| Formula | Space group | System | Functional | Remark | Result |
|---|---|---|---|---|---|
| BaPd3Au2 | P6/mmm | (21-30) surface | r2SCAN | - | γ_surf 1.1 J/m2 |
| K2O5Ti2 | C2/m | - | r²SCAN+rVV10 | - | V/N 15 Å3/atom |
| CrHg11Mg4S16 | I-42m | - | r²SCAN+rVV10 | the magnetic order is undecided | maximum on-site magnetic moment 3.29 μ_B; magnetic polarization J 0.06 T; E(lowest non-FM order) − E(FM) 0.0 meV per magnetic atom |
| CaCo2Si3 | Cmcm | - | r2SCAN | - | formation energy -0.5 eV per atom |